With r2SCAN+rVV10, we obtain for Cs₂Cd₃Te₄ (P4₂/mcm) a maximum directional lattice thermal conductivity at room temperature from the Boltzmann transport equation with r2SCAN of 0.75 W/mK.

Calculations on In₄C₆Te₅ (P3m1) (temperature: 300) with r2SCAN+rVV10 (remark: without scattering by electrons) yield a maximum directional lattice thermal conductivity at room temperature from the Boltzmann transport equation with r2SCAN of 102.70 W/mK, a r2SCAN-BTE orientationally averaged lattice thermal conductivity at room temperature in the isotopically pure limit of 73.92 W/mK, a r2SCAN phonon thermal conductivity in the a direction at room temperature from Boltzmann transport theory of 102.70 W/mK, a component of the lattice thermal conductivity tensor along b at room temperature (DFT-r2SCAN, BTE) of 102.70 W/mK and a lattice thermal conductivity along the c axis at room temperature (BTE, r2SCAN) of 0.39 W/mK.

With DFT-r2SCAN, we obtain for NiPt₃S₄ (P4₂/m) (temperature: 300) a maximum directional lattice thermal conductivity at room temperature from the Boltzmann transport equation with r2SCAN of 28.28 W/mK, a r2SCAN-BTE orientationally averaged lattice thermal conductivity at room temperature in the isotopically pure limit of 27.75 W/mK, a r2SCAN four-phonon scattering fraction for heat-carrying modes at room temperature of 10 %, a mean free path above which phonons carry half of the heat at room temperature (Boltzmann transport, r²SCAN) of 198.9 nm, a r2SCAN phonon thermal conductivity in the a direction at room temperature from Boltzmann transport theory of 28.28 W/mK and a component of the lattice thermal conductivity tensor along b at room temperature (DFT-r2SCAN, BTE) of 28.28 W/mK.

With DFT-r2SCAN, we obtain for BeB₂O₄ (I-42d) (temperature: 300) a maximum directional lattice thermal conductivity at room temperature from the Boltzmann transport equation with r2SCAN of 144.32 W/mK, a r2SCAN-BTE orientationally averaged lattice thermal conductivity at room temperature in the isotopically pure limit of 149.29 W/mK, a four-phonon scattering rate of heat-carrying phonons normalized to their total rate at room temperature (Boltzmann equation, r2SCAN functional) of 1.5 %, a mean free path above which phonons carry half of the heat at room temperature (Boltzmann transport, r²SCAN) of 144.1 nm, a r2SCAN phonon thermal conductivity in the a direction at room temperature from Boltzmann transport theory of 144.32 W/mK and a component of the lattice thermal conductivity tensor along b at room temperature (DFT-r2SCAN, BTE) of 144.32 W/mK.

Calculations on BaBe₈As₂P₄ (Immm) (temperature: 300) with r2SCAN+rVV10 (remark: without scattering by electrons) yield a maximum directional lattice thermal conductivity at room temperature from the Boltzmann transport equation with r2SCAN of 11.97 W/mK, a r2SCAN-BTE orientationally averaged lattice thermal conductivity at room temperature in the isotopically pure limit of 8.84 W/mK, a r2SCAN phonon thermal conductivity in the a direction at room temperature from Boltzmann transport theory of 11.97 W/mK, a component of the lattice thermal conductivity tensor along b at room temperature (DFT-r2SCAN, BTE) of 11.66 W/mK and a lattice thermal conductivity along the c axis at room temperature (BTE, r2SCAN) of 2.84 W/mK.

With r2SCAN+rVV10, we obtain for alpha-stannous selenide a maximum directional lattice thermal conductivity at room temperature from the Boltzmann transport equation with r2SCAN of 2.88 W/mK.

Calculations on GaAlN2 (P3m1) (temperature: 300, grain: 20) with DFT-r2SCAN yield a maximum directional lattice thermal conductivity at room temperature from the Boltzmann transport equation with r2SCAN of 215.14 W/mK, a r2SCAN-BTE orientationally averaged lattice thermal conductivity at room temperature in the isotopically pure limit of 202.04 W/mK, a four-phonon scattering rate of heat-carrying phonons normalized to their total rate at room temperature (Boltzmann equation, r2SCAN functional) of 2.7 %, a mean free path above which phonons carry half of the heat at room temperature (Boltzmann transport, r²SCAN) of 537.1 nm, a r2SCAN phonon thermal conductivity in the a direction at room temperature from Boltzmann transport theory of 215.14 W/mK and a component of the lattice thermal conductivity tensor along b at room temperature (DFT-r2SCAN, BTE) of 215.14 W/mK.

With DFT-r2SCAN, we obtain for Ag₂Be₆GaAlO₁₀ (P-3m1) a maximum directional lattice thermal conductivity at room temperature from the Boltzmann transport equation with r2SCAN of 70.34 W/mK.

Calculations on TiGeO4 (Cmmm) (temperature: 300, grain: 20) with DFT-r2SCAN yield a maximum directional lattice thermal conductivity at room temperature from the Boltzmann transport equation with r2SCAN of 29.57 W/mK, a r2SCAN-BTE orientationally averaged lattice thermal conductivity at room temperature in the isotopically pure limit of 20.01 W/mK, a four-phonon scattering rate of heat-carrying phonons normalized to their total rate at room temperature (Boltzmann equation, r2SCAN functional) of 6.2 %, a mean free path above which phonons carry half of the heat at room temperature (Boltzmann transport, r²SCAN) of 24.4 nm, a r2SCAN phonon thermal conductivity in the a direction at room temperature from Boltzmann transport theory of 16.27 W/mK and a component of the lattice thermal conductivity tensor along b at room temperature (DFT-r2SCAN, BTE) of 13.24 W/mK.

With DFT-r2SCAN, we obtain for MgWSiO₆ (P312) (temperature: 300, grain: 20) a maximum directional lattice thermal conductivity at room temperature from the Boltzmann transport equation with r2SCAN of 22.09 W/mK, a r2SCAN-BTE orientationally averaged lattice thermal conductivity at room temperature in the isotopically pure limit of 18.43 W/mK, a four-phonon scattering rate of heat-carrying phonons normalized to their total rate at room temperature (Boltzmann equation, r2SCAN functional) of 1.9 %, a mean free path above which phonons carry half of the heat at room temperature (Boltzmann transport, r²SCAN) of 68.8 nm, a r2SCAN phonon thermal conductivity in the a direction at room temperature from Boltzmann transport theory of 16.27 W/mK and a component of the lattice thermal conductivity tensor along b at room temperature (DFT-r2SCAN, BTE) of 16.27 W/mK.

With DFT-r2SCAN, we obtain for Cs3CdGaO4 (P212121) (temperature: 300) a maximum directional lattice thermal conductivity at room temperature from the Boltzmann transport equation with r2SCAN of 1.09 W/mK, a r2SCAN-BTE orientationally averaged lattice thermal conductivity at room temperature in the isotopically pure limit of 0.70 W/mK, a four-phonon scattering rate of heat-carrying phonons normalized to their total rate at room temperature (Boltzmann equation, r2SCAN functional) of 18.0 %, a mean free path above which phonons carry half of the heat at room temperature (Boltzmann transport, r²SCAN) of 3.5 nm, a r2SCAN phonon thermal conductivity in the a direction at room temperature from Boltzmann transport theory of 0.50 W/mK and a component of the lattice thermal conductivity tensor along b at room temperature (DFT-r2SCAN, BTE) of 1.09 W/mK.

With DFT-r2SCAN, we obtain for Zn₂SnSiAs₄ (I-4) a maximum directional lattice thermal conductivity at room temperature from the Boltzmann transport equation with r2SCAN of 15.12 W/mK.

With DFT-r2SCAN, we obtain for MnGe₃O₈ (Cmmm) (temperature: 300) (remark: without scattering by spins) a maximum directional lattice thermal conductivity at room temperature from the Boltzmann transport equation with r2SCAN of 52.02 W/mK, a r2SCAN-BTE orientationally averaged lattice thermal conductivity at room temperature in the isotopically pure limit of 41.97 W/mK, a r2SCAN phonon thermal conductivity in the a direction at room temperature from Boltzmann transport theory of 36.23 W/mK, a component of the lattice thermal conductivity tensor along b at room temperature (DFT-r2SCAN, BTE) of 32.40 W/mK and a lattice thermal conductivity along the c axis at room temperature (BTE, r2SCAN) of 52.02 W/mK.

With r2SCAN+rVV10, we obtain for K₃InSb₂ (Ibam) (temperature: 300) a maximum directional lattice thermal conductivity at room temperature from the Boltzmann transport equation with r2SCAN of 0.73 W/mK, a r2SCAN-BTE orientationally averaged lattice thermal conductivity at room temperature in the isotopically pure limit of 0.65 W/mK, a four-phonon scattering rate of heat-carrying phonons normalized to their total rate at room temperature (Boltzmann equation, r2SCAN functional) of 13.0 %, a mean free path above which phonons carry half of the heat at room temperature (Boltzmann transport, r²SCAN) of 10.0 nm, a r2SCAN phonon thermal conductivity in the a direction at room temperature from Boltzmann transport theory of 0.51 W/mK and a component of the lattice thermal conductivity tensor along b at room temperature (DFT-r2SCAN, BTE) of 0.70 W/mK.

With DFT-r2SCAN, we obtain for Cu₃In₉Se₁₄ (P1) (temperature: 300) a maximum directional lattice thermal conductivity at room temperature from the Boltzmann transport equation with r2SCAN of 0.79 W/mK, a r2SCAN-BTE orientationally averaged lattice thermal conductivity at room temperature in the isotopically pure limit of 0.76 W/mK, a four-phonon scattering rate of heat-carrying phonons normalized to their total rate at room temperature (Boltzmann equation, r2SCAN functional) of 24.0 %, a mean free path above which phonons carry half of the heat at room temperature (Boltzmann transport, r²SCAN) of 72.2 nm, a r2SCAN phonon thermal conductivity in the a direction at room temperature from Boltzmann transport theory of 0.76 W/mK and a component of the lattice thermal conductivity tensor along b at room temperature (DFT-r2SCAN, BTE) of 0.77 W/mK.

With r2SCAN+rVV10, we obtain for PbSnGeTe3 (Cm) (temperature: 300) a maximum directional lattice thermal conductivity at room temperature from the Boltzmann transport equation with r2SCAN of 1.16 W/mK, a r2SCAN-BTE orientationally averaged lattice thermal conductivity at room temperature in the isotopically pure limit of 1.01 W/mK, a four-phonon scattering rate of heat-carrying phonons normalized to their total rate at room temperature (Boltzmann equation, r2SCAN functional) of 15.5 %, a mean free path above which phonons carry half of the heat at room temperature (Boltzmann transport, r²SCAN) of 7.1 nm, a r2SCAN phonon thermal conductivity in the a direction at room temperature from Boltzmann transport theory of 1.02 W/mK and a component of the lattice thermal conductivity tensor along b at room temperature (DFT-r2SCAN, BTE) of 1.04 W/mK.